First-principles data

According to r2SCAN+rVV10 with HSE06 band edges, a ZrRu (100) contact to In₂O₃ (100) (remark: this method failed a lab check: a barrier's change between two metals on one substrate) has an electron Schottky barrier of -0.66 eV and a hole Schottky barrier of 3.27 eV.
According to r2SCAN with HSE06 band edges, ZrAg on c-BN (001) (remark: this method failed its lab check) has an electron Schottky barrier of 3.14 eV and a hole Schottky barrier of 2.64 eV.
According to a dielectric-dependent hybrid+SOC, LaScO3/KNb0.5Sb0.5O3 on BiAl0.25Sc0.75O3(001) (remark: this method failed a lab check: barrier for electrons) has a conduction band offset E_c(KNb₀.₅Sb₀.₅O₃) − E_c(LaScO₃) of -1.994 eV.
According to r2SCAN+rVV10 with HSE06 band edges, a BaPd (010) contact to MgGeO₃ (110) (remark: this method failed a lab check: a barrier's change between two metals on one substrate) has an electron Schottky barrier of 0.09 eV and a hole Schottky barrier of 4.49 eV.